Computed values

compound	symmetry	case	functional	remark	result	measured
stishovite (SiO2)	P42/mnm	(001) facet, slab thickness = 6.7 Å	r2SCAN+D4	doubtful: it includes the strain energy of another functional's geometry	surface energy 3.36 J/m²	SiO2 (amorphous): mean surface energy 0.26 J/m² (296 K, total surface energy (enthalpy), heat of solution)
Al2 As3 Ga1	Imm2	neutral As vacancy (next to 2 Al and 2 Ga), 30-site supercell	DFT-PBEsol	doubtful	net spin moment of the cell 0.330 μB; largest spin moment on one atom 0.035 μB	-
Cu3Sn	P63/mmc	(0001) surface, 4.2 Å film	DFT-PBEsol	-	density of states within about 0.2 eV of the Fermi level 0.518 states/eV per atom	-
1T'-MoTe2	-	-	DFT (LDA)	-	density of states within about 0.4 eV of the Fermi level 0.374 states/eV per atom	-
Ge1 Si1 Ta2	Pmm2	-	DFT-PBEsol	-	density of states within about 0.4 eV of the Fermi level 0.381 states/eV per atom	-
O4 Si1 Sn1	P-421m	(001) facet, slab thickness = 11.9 Å	PBE+D3	doubtful: it includes the strain energy of another functional's geometry	surface energy 2.49 J/m²	-
Ba1 Cl2 F2 Sr1	Imma	-	SevenNet-l3i5+D3(BJ) (machine-learned potential)	-	volume 21.8 Å³ per atom	-
Bi1 Pt2 Sb1 Y2	R3m	Sb-site Te, 1/4 substitution	AM05	doubtful: it includes the strain energy of another functional's geometry	substitution energy 0.65 eV	-
Co3 Ga1	P63/mmc	(0001) facet, slab thickness = 6.1 Å	WC	-	net magnetic moment 1.11 μB per atom	-
Ge1 N4 Si1 Zn2	Pc	-	DFT-PBE	-	hole mass (harmonic mean over directions) 0.658 m_e	-
orthorhombic ZnGeN2	Pna21	(100) surface, 8.2 Å film	DFT-PBEsol	-	surface energy 1.76 J/m²	-
Al2 B1 In3 N6	P31m	-	DFT-PBE	-	bulk modulus 159 GPa	-
Pb1 Sb4 Te7	P-3m1	neutral Sb vacancy (site 2 of 2), 36-atom supercell, referenced to the pure elements	DFT (LDA)	-	formation energy 1.72 eV	-
Ag	Fm-3m	(111) facet, slab thickness = 4.7 Å	PBE+D3(BJ)	-	work function 4.62 eV	work function 4.5 eV (single crystal, (111) face, 298 K, UPS secondary electron cutoff)
IrPd2NiGe2	P4/nmm	(100) surface, 5.6 Å film	DFT-PBE	-	calculated band gap 0.00 eV	-
Al5 B2 P7	Cm	neutral P vacancy (next to 2 B), 28-atom supercell, referenced to the pure elements	PBEsol+D3(BJ)	doubtful: it includes the strain energy of another functional's geometry	formation energy 4.25 eV	-
Mg4 O5 Zn1	Immm	(010) facet, slab thickness = 4.2 Å	DFT-PBEsol	-	electron affinity 2.38 eV	-
Al1 In1 P2	P-4m2	(100) facet, slab thickness = 10.0 Å	DFT (LDA)	doubtful: it includes the strain energy of another functional's geometry	surface energy 0.92 J/m²	-
Cd5 Hg1 S6	Cm	(010) facet, slab thickness = 12.6 Å	PET-MAD-S 1.6+D3(BJ) (machine-learned potential)	-	surface energy 0.57 J/m²	-
Br6 Mg2 Sn1	C2/m	-	PBE+D3(BJ)	-	lowest optical phonon at the zone centre (negative if imaginary) 29.09 cm⁻¹	-
CoCuSi4	R-3m	(11-20) surface, 5.8 Å film	DFT (r2SCAN)	-	work function 5.03 eV	-
Al2 As2 Cs2 O7	Imm2	-	HSE06@PBE	-	calculated band gap 4.83 eV	-
FeNiHfTiO6	R3	-	DFT-PBE	doubtful	density of states within about 0.4 eV of the Fermi level 0.750 states/eV per atom; spin polarisation near the Fermi level -30.34 %	-
Cd1 Se1 Te3 Zn3	R3m	-	optB88-vdW	-	mean electron effective mass 0.07 electron masses	-